DFT results

* Co6HfZrTiSi6 (Fmm2): r2SCAN+rVV10 V/N 13 Å³ per atom
* PtNiAl3 (P3m1), Fe substituting for Pt, 1 in 6: GGA-PBEsol energy of substitution 2.0 eV
* cesium arsenide (Cs₂As₃) (Fmmm, No. 69): PBE0 calculated energy gap 1.6 eV
* Ga5AlPSb5 (P1), As substituting for Sb (site 5 of 5), 1 in 10: r2SCAN meta-GGA energy of substitution -0.6 eV
* Bi2InO4F (C2/m), (010) surface, 8.5 Å film: r2SCAN meta-GGA surface energy γ 1.0 J/m2
* indium gallium aluminum nitride (In₂Ga₂AlN₅) (Cm, No. 8), point defect Oᵢ (q = 0), 30 atoms per supercell, pure elements as reference: vdW-DF-cx (remark: doubtful: it includes the strain energy of another functional's geometry) formation energy 0.6 eV
* Co3Cu4Al7 (P4/mmm): r2SCAN meta-GGA density of states within about 0.4 eV of the Fermi energy 0.226 states/eV per atom, spin polarization near the Fermi level 22.32 %, maximum spin magnetic moment on a single atom 0.864 μ_B
* B20 nickel monosilicide, point defect Cd_Si, 1/16 substitution: r2SCAN meta-GGA a 4.493 angstrom, mean dopant-site bond length (CN = 7) 2.574 angstrom, lattice volume change on a per-atom basis 1.902 %
* LuPo₂Rb (R-3m, No. 166): LC-ωPBE calculated energy gap 5.9 eV
* strontium iron niobate (Fm-3m, No. 225), point defect Ge_Fe, 1/4 substitution: r2SCAN meta-GGA density of states within about 0.4 eV of the Fermi energy 0.137 states/eV per atom, spin polarization near the Fermi level -100 %, cell spin magnetic moment 14 μ_B, maximum spin magnetic moment on a single atom 4.009 μ_B
* LaRhAgGa₂ intermetallic (P4/nmm, No. 129), (100)-oriented surface, t_film = 6.5 Å: GGA-PBEsol electron work function 3.7 eV
* cesium lithium iron chloride (Cs₂LiFeCl₆), film, in (110) orientation,, approx. thickness 14 Å, Br instead of the outermost Cl: HISS ionization potential 7.3 eV
* PdCu₂Sn₂ intermetallic (P-6m2, No. 187), (11-20)-oriented surface, t_film = 8.8 Å: vdW-DF-cx (remark: doubtful: it includes the strain energy of another functional's geometry) surface energy γ 0.9 J/m2
* Zr₃Pt₃Zn₂Ga intermetallic (Amm2, No. 38): PET-MAD-S 1.6 (machine-learned potential) bulk modulus B0 154 GPa
* GeLa₂MgO₆ (R-3, No. 148), point defect P_Ge, 1/4 substitution: r2SCAN meta-GGA a 5.473 angstrom, unit cell dimension c 13.32 angstrom, mean dopant-site bond length (CN = 6) 1.733 angstrom, lattice volume change on a per-atom basis -1.812 %
* AuSb₄Te₇ (P-3m1, No. 164), point defect Sn_Sb (site 2 of 2), 1/12 substitution: r2SCAN+D3(BJ) density of states within about 0.4 eV of the Fermi energy 0.370 states/eV per atom